Formula, Space group, System, Functional, Remark, Result
diamond cubic Si, Fd-3m, "Li on Si's site, charge -1, 2 unpaired electrons, no free-carrier scattering", HSE06 (partly with r2SCAN force constants) + T-matrix and Boltzmann transport, "the same calculation in r2SCAN missed its lab check on dopants that give free carriers; leaves out scattering by the defect's spin or reorientation; rough, as it's largely extrapolated to long waves; rough, as its electronic state depends on the k-points; rough, as an atom is too loosely held to be harmonic", lattice thermal conductivity at 300 K (1e21 defects/cm³) 8.98 W/(m K)
hydroxylated low-quartz SiO2(0001) with 9.7 geminal Si-OH per nm², -, "etch step (*O)2SiF2 + HF(g) → (*O)SiF3 + *OH (HF breaking the Si-O back bond, with a neighbouring group of the surface as the proton's relay), 1.44 nm² cell", RPBE//r2SCAN+rVV10, r2SCAN+rVV10 missed its lab check on barriers; a higher saddle may lie on the way; the saddle covers only a later part of the step, activation barrier (from the adsorbed state) 1.37 eV; transition-state energy (relative to the separated reactants) 1.16 eV